First-principles data

compound	space group	system	theory	remark	result
AlN	-	S–vacancy complex (S_N–V_N), charge 0, atom: N with 4 Al at 1.84 to 1.90 Å, 3.2 Å from the defect	HSE06 ΔSCF on r²SCAN geometries	such values missed their lab check	N 1s binding energy shift with respect to the pristine bulk -0.52 eV
surface reaction HF(ads) → F(ads) + H(ads) on Cu(111)	-	-	harmonic transition-state theory on rev-vdW-DF2	this method missed its lab check on barriers	log10(kf/s⁻¹) at 200 °C 3.9; log10(kf/s⁻¹) at 300 °C 5.2; log10(kf/s⁻¹) at 400 °C 6.2; log₁₀(k_−1/s⁻¹), reverse step, per site with θ = 1 for each reacting adsorbate, T = 300 °C 4.8; log10 γ at 300 °C, γ = reaction probability per gas-surface collision -6.8
parallel bilayer of boron phosphide on WS2 in AbA Ca stacking	-	stacking listed bottom to top, anions in uppercase, layers strained to a common in-plane lattice constant	HSE06 on r²SCAN+rVV10 geometries	not checked against measurements	computed E_gap 1.34 eV
dissociation step *W(C2H4)Br4 → *WBr4 + *C2H4 on the (110) facet of W	-	-	harmonic transition-state theory on r²SCAN+rVV10//rev-vdW-DF2	the same calculation in rev-vdW-DF2 missed its lab check on barriers; only an estimate, as no saddle converged; a reactant or product has no intact minimum	log₁₀(k_−1/s⁻¹), reverse step, per site with θ = 1 for each reacting adsorbate, T = 300 °C 1.9
amorphous Al2O3 with 7.2 OH per 100 Å² of surface	-	benzenethiol adsorbed, A = 1.11 nm² per cell	rev-vdW-DF2//r²SCAN+rVV10	not checked against measurements; one patch of a glass that a learned potential made; the slab has a lower form	energy change on adsorption of the intact molecule (negative if bound) -0.98 eV
SiH3Cl(ads) → SiH2Cl(ads) + H(ads) on the Mo(111) surface	-	-	RPBE//rev-vdW-DF2	not checked against measurements	reaction energy with each species adsorbed separately -1.49 eV
the gas-phase dissociative electron attachment e⁻ + GeCl2(C2H4) → GeCl(C2H4) + Cl⁻	-	-	r²SCAN-D4//ωB97X-D3(BJ)	not checked against measurements	thermochemical onset at 0 K -0.07 eV
reaction Ni(Me-amd)2* → Ni(CH3NC(CH2)NCH3)(Me-amd)* + H* on Si-terminated NiSi2(111)	-	Me-amd: N,N'-dimethylacetamidinate	rev-vdW-DF2	-	breaking C-H bond distance at the TS 1.52 Å; transition-state imaginary-mode wavenumber with immobile slab atoms, sign dropped 998 cm^-1; transition-state net Bader charge of the adsorbate -1.89 e; ΔZPE‡ (forward) -0.17 eV
acetic acid adsorbed on Ir(111), with a quarter layer of O in fcc hollows (2×2)	-	coverage 0.98 per nm², intact	r²SCAN+rVV10	at best metastable, as a reacted form is lower in r2SCAN+rVV10	shortest O_ads–Ir_surf bond distance 2.12 Å; minimum H···O distance of the O–H···O hydrogen bonds donated by the adsorbate 1.58 Å; largest change in carbon-oxygen bond length on adsorption -0.057 Å; largest change in oxygen-hydrogen bond length on adsorption 0.037 Å; largest change in C-C bond length on adsorption -0.005 Å
S at the Rh(111)/TiN(111) coincidence interface with N-terminated TiN	-	1 solute per 1.00 nm², 16:13 surface unit cell match, twist angle 13.9°, TiN strain -0.4% and -0.4%	DFT-r2SCAN	this method missed its lab check; an idealized interface, with no sites tried inside the TiN; the host has moments that may be an artifact	change in Griffith work of interfacial separation per solute atom (Rice-Wang, negative if embrittling), solute on the rhodium fracture surface -2.23 eV; work of separation with solute minus that without, per area (solute on the Rh side of the fracture) -0.36 J m-2
amorphous SnO2	-	-	DD-RSH-CAM (Thomas-Fermi range)	a learned potential made the glass; not checked against measurements; this method's gaps are too wide, to judge by measurements on In-Ga-Zn oxides; larger cells give narrower gaps	computed Eg including tail states 3.57 eV
amorphous HfO2 with 6.7 OH per nm²	-	reaction O-H* + MoCl5 → O-MoCl4* + HCl at a full inhibitor layer of aniline (bound by aniline + OH* → C6H6N* + H2O; 4.2 per nm²), 1.19 nm² cell	optB88-vdW//r²SCAN+rVV10	not checked against measurements; one patch of a glass that a learned potential made; the adsorbed precursor is ionized, so this holds only at about one per cell	activation barrier relative to the adsorbed state 2.72 eV
gaseous BEt2⁺	-	singlet, cation of: diethylboron	ωB97X-D3(BJ)	-	vibrational zero-point energy 3.623 eV
stepped Si(001)-2x1:H surface, SB steps, no rebonding at the edge	-	reaction SiHCl(g) + H* → SiH2Cl* (insertion in a surface bond) at a surface Si atom at a step's edge, A = 4.73 nm² per surface cell	transition-state theory on ωB97M-V//r²SCAN+rVV10 with a CCSD(T) cluster correction	not checked against measurements	log10 of the number of barrier crossings per second per free site from the gas at 1 Torr, 400 °C 3.4; log10 of the number of barrier crossings per second per free site from the gas at 1 Torr, 600 °C 2.9; log10 of the number of barrier crossings per second per free site from the gas at 1 Torr, 800 °C 2.7; log10 of the number of barrier crossings per second per free site from the gas at 1 Torr, 1000 °C 2.6; log10(k/s⁻¹) from the adsorbed state at 400 °C 10.9; log10(k/s⁻¹) from the adsorbed state at 600 °C 11.3
the reaction AlCpI2* → AlCpI* + I* on Al/Rh-terminated RhAl(110)	-	-	harmonic transition-state theory on r²SCAN+rVV10//rev-vdW-DF2	the same calculation in rev-vdW-DF2 missed its lab check on barriers; the barrier may be far too high, as the path may not begin at the reactant's lowest pose; no saddle, as the path falls straight to the products; further bonds break past the saddle	log10(kf/s⁻¹) at 200 °C 7.2; log10(kf/s⁻¹) at 300 °C 8.5; log10(kf/s⁻¹) at 400 °C 9.4; log₁₀(k_−1/s⁻¹), reverse step, per site with θ = 1 for each reacting adsorbate, T = 300 °C 3.4; log10 γ at 300 °C, γ = reaction probability per gas-surface collision 0.0
phosphorus-doped germanium (Fd-3m) with a substitutional dopant concentration of 8.1×10²⁰ cm⁻³ (1.85 at.%)	-	periodic dopants in the neutral charge state, undoped r2SCAN lattice vectors, spin-orbit effects omitted, bottom of the conduction band taken at L	LAK on r²SCAN geometries	the same calculation in HSE06 missed its lab check; the sampled k-points may miss some valleys	increase in the optical gap ΔEg,opt (undoped host, equal electron density in jellium) 0.386 eV; optical effective mass of the undoped host with the same number of electrons added in a jellium background 0.188 m0; unscreened plasma frequency of the undoped host with the same number of electrons in a jellium background 2.44 eV
rutile TiO2	P42/mnm, tetragonal	Mg at an interstitial site	DD-RSH-CAM	a lower state may be missing; this method missed its lab check on levels	300 K emission peak width (FWHM) for capture of a VBM hole by the +1 charge state 0.75 eV
Ru7Lu4Ge6	Im-3m, cubic	relaxed using the r2SCAN functional	LAK + Boltzmann transport with a constant mean free path	the same calculation in r2SCAN missed its lab check; the mean Hall coefficient's sign depends on the scattering that is assumed	ordinary RH (295 K, B → 0) 1.97 ×10⁻¹⁰ m³/C
elementary step cyclo[C(CH2CH3)CH2CH2CH2CH2CH2]* → cyclo[C(CH2CH3)CH2CH2CH2CH2CH]* + H* on the Ru(10-11) surface	-	-	rev-vdW-DF2	not checked against measurements	reaction energy with each species adsorbed separately -0.70 eV
zinc-blende InP	F-43m	K on In's site, in the growth that favours it most, with chemical potentials relative to the elements of -0.86 eV for K and -0.34 eV for In	r²SCAN+rVV10 with HSE06 band edges + a polaron self-interaction correction	not checked against measurements	E_form at the VBM (q = -1) 4.14 eV; ΔHf (EF = E_VBM + Eg/2) 3.43 eV
[In(C5HF6O2)(H2O)4]²⁺ in aqueous solution	-	octahedral, singlet, ligand bound by 2 carbonyl O; ligand, in any protonation state: hexafluoroacetylacetonate	ωB97M-V/SMD//B3LYP-D4 with no outer waters	-	IAO partial charge of In 1.72 e; intrinsic atomic orbital charge on the hexafluoroacetylacetonate ligand -0.51 e; average IAO charge per water ligand 0.20 e; highest IAO charge on any H atom 0.452 e
wurtzite AlN with Hf on 6.25% of the cation sites and compensating vacancies on 2.08% of the cation sites	-	(0001) film at 0% biaxial strain, one quasi-random Al44Hf3N48 cell	DFT (LDA)	the same calculation in r2SCAN+rVV10 missed its lab check	in-plane optical dielectric constant (perpendicular to c) 4.69; high-frequency dielectric constant parallel to the c axis 4.93
rhombohedral LaAlO3	R-3c	Cl on O's site, with the pure elements as reservoirs	rev-vdW-DF2 with HSE06 band edges	not converged with the cell's size; not checked against measurements	ΔHf (EF = E_VBM + Eg/2) 4.35 eV; equilibrium charge state for a mid-gap Fermi level 1 e
H-covered Ge(001)-2×1, strained by +1.5% in its plane	-	reaction H* + H* → H2(g) (recombinative desorption) with one atom from each of two neighbouring top atoms that aren't dimerised (GeH-H and GeH-H), 2.64 nm² cell	HSE06-D3(BJ)//r²SCAN+rVV10	not checked against measurements	E_rxn to fully separated products 0.03 eV; reaction energy, final state = products on the surface before desorption 0.01 eV; desorption energy of the gas-phase product 0.03 eV